KCaBr3 (space group R-3, No. 148); HSE12; calculated min. direct gap: 6.253 eV